Simulation summary

According to r2SCAN+rVV10, beta-GaTe has an E$_{f}$ of -0.4 eV per atom. As measured, GaTe (C2/m) has a formation enthalpy of -78 kJ/mol (298 K, calorimetry).
At the r2SCAN level, Co$_{8}$Ge$_{8}$RuTe$_{7}$ in P1 shows a K$_{0}$ of 114 GPa.
At the r2SCAN level, interstitial chlorine in Ag$_{3}$Pt$_{7}$ in Amm2 shows a ΔV on adding one Cl atom of 31.4 Å^3 and a change in total magnetic moment of the cell on adding one Cl atom of 0.00 μB.
At the HSE06+D3 level, Ba$_{2}$N$_{5}$W$_{2}$ in C2/m shows an E$_{f}$ of -0.8 eV per atom.
According to r2SCAN+rVV10, the (0 0 1) facet of O$_{4}$Sc$_{2}$Y in Cmmm has a WF of 3.0 eV.
According to r2SCAN+rVV10, Gd$_{2}$Hg in I4/mmm has a ρ$_{calc}$ of 10.18 g/cm^3, a decomposition energy ΔE$_{d}$ (compound minus competing phases) of -48 meV/atom, a cohesive energy (E$_{coh}$) of 3.54 eV per atom and a density of states at the Fermi level of 0.60 per eV per atom.
At the r2SCAN level, the (0001) facet of InN$_{2}$Zr$_{3}$ in P6$_{3}$/mmc shows a molecular NH$_{3}$ adsorption energy (DFT, r2SCAN) of -1.07 eV.
At the r2SCAN level, the (101) surface of TbIrGa3 in Pnma shows a WF of 3.8 eV.
At the B3LYP level, Al26BP27 in F-43m shows a V/N of 21 A^3/atom.
At the r2SCAN+U level, Li$_{16}$Mn$_{7}$O$_{48}$Te$_{8}$V in R3 shows a total magnetic moment per atom of 0.3 Bohr magnetons per atom.
According to HSE06, Ge2SiSe6 in C2/c has a theoretical smallest valence-to-conduction band separation at the same k-point of 1.99 eV and a theoretical fundamental gap including spin–orbit effects of 1.99 eV.
According to r2SCAN+rVV10, the (30-1) surface of Cd2Ge2As3P in C2 has a surface energy σ of 0.8 J/m2.
According to r2SCAN, Hf3CoGe3 in C2/m has a ρ$_{calc}$ of 11.43 g/cm^3, a decomposition energy ΔE$_{d}$ (compound minus competing phases) of 4 meV/atom, a cohesive energy (E$_{coh}$) of 5.73 eV per atom and a density of states at the Fermi level of 0.39 per eV per atom.
According to r2SCAN+rVV10, BiIn4Te3 in I4/mmm has a rigidity modulus of 22 GPa and a tensile modulus of 58 GPa.
According to r2SCAN, double perovskite AlCa$_{2}$O$_{6}$Ta has a K$_{0}$ of 192 GPa.
According to r2SCAN+rVV10, the (110) surface of Dy3Se4 in I-43d has a surface energy σ of 0.8 J/m2.
According to r2SCAN, the (2 0 $\bar{3}$) facet of Al$_{2}$Hf$_{3}$Pd$_{3}$ in C2/m has a WF of 4.0 eV.
At the r2SCAN+U level, AlCa$_{3}$FeO$_{12}$SiZr$_{2}$ in I$\bar{4}$2d shows a rigidity modulus of 70 GPa and a tensile modulus of 178 GPa.
According to the study of a defect (r2SCAN, against HSE06's band edges), an arsenic antisite on the selenium site in AlAsSeZn in R3m has an E$_{form}$ (mid-gap Fermi level, growth conditions favoring the defect) of 0.03 eV.
At the r2SCAN level, Ge$_{7}$Sc$_{3}$ in Cmmm shows an E$_{f}$ of -0.5 eV per atom.
At the RPBE level, the (0001) facet of CuSr in P6$_{3}$/mmc shows a H adsorption energy (RPBE) of -0.41 eV.
At the r2SCAN+rVV10 level, La12Ni6Hg in Im-3 shows a ρ$_{calc}$ of 7.16 g/cm^3, a decomposition energy ΔE$_{d}$ (compound minus competing phases) of -16 meV/atom, a cohesive energy (E$_{coh}$) of 4.53 eV per atom and a density of states at the Fermi level of 0.91 per eV per atom.
At the r2SCAN+U level, O$_{28}$Si$_{8}$Ti$_{7}$V in C2 shows a V/N of 11 A^3/atom.
At the r2SCAN level, the (2 $\bar{1}$ 0) facet of CuHf$_{15}$O$_{32}$ in P1 (remark: may be polar) shows a surface energy σ of 1.4 J/m2.